Simulation summary

Calculations on interstitial H near the interface of SiO2 on Si(111) (5.3 Å into the amorphous SiO2 from interface 2, bonded to 1 O at charge +1, bonded to 1 Si at charge -1) with TASK (remark: one site in one model; the same calculation in HSE06 missed its lab check) yield a Fermi energy relative to the Si VBM at which charge states +1 and -1 are equally stable of 0.64 eV.

Calculations on an O vacancy with added 2 H near the interface of HfO2 on Si(001) (0.3 Å into the amorphous HfO2 from interface 1, the upper (001) face of Si against HfO2) with HISS (remark: one site in one model; the passivant doesn't stay bonded at the defect; its depth differs with its charge; the same calculation in HSE06 missed its lab check) yield a Fermi energy relative to the Si VBM at which charge states +4 and +2 are equally stable of 0.01 eV and a Fermi energy relative to the Si VBM at which charge states +2 and 0 are equally stable of 0.85 eV.

With TASK, we obtain for an O vacancy near the interface of HfO2/SiO2 on Si(001) (2.1 Å into the amorphous SiO2 from interface 2, the first interface of SiO2 with HfO2, at a site bonded to 2 Si) (remark: one site in one model; one charge is only metastable; includes a wider rearrangement of the stack; the same calculation in HSE06 missed its lab check) a Fermi energy relative to the Si VBM at which charge states +2 and 0 are equally stable of -0.30 eV.

Calculations on an O vacancy near the interface of Hf0.5Zr0.5O2/SiO2 on Si(001) (0.8 Å into the amorphous SiO2 from interface 3, the second interface of SiO2 with Hf0.5Zr0.5O2, at a site bonded to 1 Hf + 1 Si + 1 Zr) with r²SCAN (remark: one site in one model; a metastable level in HSE06; not converged with the cell's size; the same calculation in HSE06 missed its lab check) yield a Fermi energy relative to the Si VBM at which charge states +2 and +1 are equally stable of 0.16 eV.

With r²SCAN, we obtain for a Si vacancy with added 2 H near the interface of Si3N4 on Si(001) (in the silicon, 3.8 Å away from interface 1) (remark: one site in one model; one charge is only metastable; the same calculation in HSE06 missed its lab check) a Fermi energy relative to the Si VBM at which charge states +2 and +1 are equally stable of -0.12 eV and a Fermi energy relative to the Si VBM at which charge states -1 and -2 are equally stable of 1.06 eV.

With HISS, we obtain for a Si dangling bond (backed by three Si, a centre of the Pb family) near the interface of Si(001) surface covered with Si4O5N2 (in the silicon, 0.9 Å away from interface 1) (remark: one site in one model; one charge is only metastable; the same calculation in HSE06 failed its lab check) a Fermi energy relative to the Si VBM at which charge states +1 and 0 are equally stable of -0.07 eV and a Fermi energy relative to the Si VBM at which charge states 0 and -1 are equally stable of 1.42 eV.

Calculations on oxygen vacancy near the Al2O3/Si(001) interface (3.8 Å into amorphous Al2O3 from interface 2, the lower (001) face of Si against Al2O3, site bonded to 3 Al) with HISS (remark: one site in one model; a metastable level in HSE06; includes a wider rearrangement of the stack; not converged with the cell's size; an unsure charge correction; a lower structure may be missing; the same calculation in HSE06 missed its lab check) yield a Fermi energy relative to the Si VBM at which charge states +2 and +1 are equally stable of 0.99 eV.